Computed values

## tetragonal Ni₄Pt₃Co (P4/mmm, no. 123), Mn_{Pt} (site 2 of 2), x_Mn = 8.33%
DFT (PBEsol) results
DOS within ~0.4 eV of EF: 1.346 states/eV per atom
spin polarization ratio near the Fermi energy: -39.85 %
net spin magnetisation per cell: 24.06 Bohr magnetons
maximum site-projected spin moment: 3.541 Bohr magnetons

## TiMoSeTe3 (P3m1), neutral Ti vacancy (site 2 of 2), 36-atom cell, from the pure elements
rev-vdW-DF2 results
E_f: 2.89 eV

## orthorhombic AlZr₄N₂ (Cmcm, no. 63), P_{N}, x_P = 12.5%
OFR2 results
DOS within ~0.4 eV of EF: 0.429 states/eV per atom

## monoclinic Sn₅Ge₅Si₂ (Pm, no. 6), Bi_{Ge} (next to 1 Ge and 3 Sn), 1/10 substitution
revTPSS results
remark: doubtful: it includes the strain energy of another functional's geometry
substitution energy E_sub: 0.80 eV

## cubic SnCr₄Se₈ (F4̄3m, no. 216), neutral Sn_{Cr}, 26-atom supercell, referenced to the pure elements
hybrid DFT (HSE06) results
remark: doubtful: it includes the strain energy of another functional's geometry
E_f: 1.63 eV

## monoclinic W₂ZnMgO₈ (P2, no. 3)
hybrid DFT (HSE06) results
theoretical density: 7.346 g/cc
mean nearest-neighbor separation: 1.871 Å
average distance between Zn and its 6 nearest neighbours: 2.122 Å
average distance between Mg and its 6 nearest neighbours: 2.103 Å

## rhombohedral Ga₂In₂S₃Se (R3m, no. 160), neutral Oᵢ, 32 atoms/cell
HSE06+D3(BJ) results
calculated widest DOS gap near the Fermi level EF: 1.747 eV
calculated E_LUMO − E_HOMO: 1.747 eV

## tetragonal Ga₄Ba (I4/mmm, no. 139), Pb_{Ga} (4-fold site), 1/20 substitution
DFT (r2SCAN) results
unit-cell edge length a: 4.622 Å
c-axis lattice parameter: 10.77 Å
average distance from the impurity site to the 4 nearest atoms: 2.855 Å
lattice volume change on a per-atom basis: 2.757 %

## triclinic FeCs₄O₃ (P1̄, no. 2)
evGW0@r2SCAN results
calculated widest DOS gap near the Fermi level EF: 1.400 eV
calculated E_LUMO − E_HOMO: 1.400 eV

## monoclinic BiLaCs₂Se₄ (P2/m, no. 10)
DFT (r2SCAN) results
unit-cell edge length a: 7.645 Å
unit cell dimension b: 4.421 Å
c-axis lattice parameter: 8.763 Å
theoretical density: 5.448 g/cc
mean nearest-neighbor separation: 3.158 Å
conventional unit-cell parameter β: 106.9 °

## RuSn3Pb5 (Amm2)
hybrid DFT (HSE06) results
DOS within ~0.4 eV of EF: 0.475 states/eV per atom

## orthorhombic Ga₂Zr₅Sb (Fmmm, no. 69)
AM05 results
DOS within ~0.4 eV of EF: 1.140 states/eV per atom

## cubic NiCoAs (F4̄3m, no. 216), Pd_{Co}, 1/8 substitution
DFT (PBEsol) results
DOS within ~0.4 eV of EF: 0.741 states/eV per atom

## chalcopyrite CdSnAs2 (I-42d), Bi substituting for Cd, 1 in 8
hybrid DFT (HSE06) results
calculated E_LUMO − E_HOMO: 0.000 eV

## cubic dicesium cerium hexachloride(111) surface (Fm3̄m, no. 225), t_film = 6.1 Å
DFT (PBEsol) results
ionization potential: 7.05 eV

## orthorhombic HC₂N₃ (Cmc2₁, no. 36), neutral v_{H}, 48-atom supercell, referenced to the pure elements
hybrid DFT (HSE06) results
E_f: 2.42 eV

## rhombohedral AlGa₂La₄ (R3̄m, no. 166), Tl_{Ga}, 1/8 substitution
BLYP results
DOS within ~0.4 eV of EF: 0.992 states/eV per atom

## rhombohedral Ga₃Ag₃Mg(112̄0) surface (R3̄m, no. 166), t_film = 8.3 Å
hybrid DFT (HSE06) results
WF: 4.07 eV

## rhombohedral Ni₃Si₄ (R3̄m, no. 166), Sn_{Si} (6-fold site), 1/16 substitution
TM results
remark: doubtful: it includes the strain energy of another functional's geometry
substitution energy E_sub: 0.23 eV

## K2Ag2TiSe4 (C222), neutral Ti vacancy, 36-atom cell, from the pure elements
r2SCAN+rVV10 results
remark: doubtful: it includes the strain energy of another functional's geometry
E_f: 7.12 eV

## monoclinic CdPb₂SeTe₂(110) surface (C2/m, no. 12), t_film = 8.3 Å
DFT (PBEsol) results
calculated Eg (direct): 1.266 eV

## tetragonal UNI (P4/nmm, no. 129), freestanding sheet, 1-layer slab
HSE06+D3(BJ) results
remark: doubtful
conduction band minimum below the vacuum level: 3.79 eV

## cubic In₂Y₆C (Fm3̄m, no. 225), Si_{C}, 1/4 substitution
r2SCAN+SOC results
DOS within ~0.4 eV of EF: 0.693 states/eV per atom

## rhombohedral Co₆Ru(101̄1) surface (R3̄, no. 148), t_film = 8.3 Å
PBEsol+DMFT results
maximum dynamically screened moment of a d shell in the paramagnetic state: 1.516 Bohr magnetons
largest instantaneous d-shell moment m_inst: 1.859 Bohr magnetons
mass enhancement factor: 2.970

## cubic Co₄RhNb (F4̄3m, no. 216)
DFT (r2SCAN) results
unit-cell edge length a: 6.674 Å

## tetragonal Al₃Ni₂ (I4/mmm, no. 139)
DFT (r2SCAN) results
theoretical density: 5.298 g/cc
mean nearest-neighbor separation: 2.457 Å
average distance between Ni and its 12 nearest neighbours: 2.641 Å
measured: Al3Ni2 (hexagonal, P-3m1): density 4.76 g/cm³

## tetragonal Cu₂NiPt (P4/mmm, no. 123), neutral v_{Pt}, 32 atoms/cell
PBEsol+DMFT results
maximum dynamically screened moment of a d shell in the paramagnetic state: 0.501 Bohr magnetons
largest instantaneous d-shell moment m_inst: 1.026 Bohr magnetons

## rhombohedral Co₃FeMg₂ (R3̄m, no. 166), neutral v_{Fe}, 24-atom supercell, referenced to the pure elements
DFT (r2SCAN) results
E_f: 1.44 eV

## tetragonal VNb₂HfC₄ (I4/mmm, no. 139), neutral Va_{Hf}, 32-atom supercell, referenced to the pure elements
PET-MAD-S 1.6 (machine-learned potential) results
E_f: 6.17 eV

## triclinic Bi₂Te₂S (P1̄, no. 2), neutral Te_{Bi} (6-fold site), 30-atom supercell, referenced to the pure elements
BEEF-vdW results
remark: doubtful: it includes the strain energy of another functional's geometry
E_f: 0.71 eV

## tetragonal Pt₂HfMgSb₂(110) surface (I4̄2d, no. 122), t_film = 11.1 Å
PET-MAD-S 1.6 (machine-learned potential) results
surface energy per unit area: 1.22 J m-2

## hexagonal Sn₆Fe₆Hf(101̄1) surface (P6/mmm, no. 191), t_film = 8.1 Å
mBEEF results
remark: not the ground state; doubtful: it includes the strain energy of another functional's geometry
surface energy per unit area: 1.05 J m-2